First-principles data

With MGGAC, we obtain for a (010) surface slab of Mo1 Nb1 W2 (roughly 9 angstroms thick, using the ordered phase's crystallographic axes, outermost molybdenum atoms replaced by tantalum) a work function of 4.9 eV.
With PBEsol, we obtain for the (010) surface of IrP2 (P21/c) (14.5 Å film) a work function of 5.1 eV.
With r2SCAN, we obtain for a (11-20)-oriented surface of Cd2 Th1 (P6/mmm) (5.0 Å slab) a work function of 3.9 eV.
With PBEsol, we obtain for a (100)-oriented surface of Al3 Ga1 La1 (I4mm) (10.6 Å slab) a work function of 3.8 eV.
With r2SCAN, we obtain for a (001)-oriented surface of Cu1 Ge2 La1 (Cmcm) (6.3 Å slab) a work function of 4.1 eV.
Calculations on a (0001)-oriented surface of Al4 Co2 Ir1 (R-3m) (6.5 Å slab) with TM yield a work function of 4.5 eV.
With LDA, we obtain for a (010)-oriented surface of La6 P1 Sb5 (C2/m) (6.8 Å slab) a work function of 3.9 eV.
With optB86b-vdW, we obtain for a (001)-oriented surface of Bi1 Sc3 Te2 (Immm) (12.4 Å slab) a work function of 3.5 eV.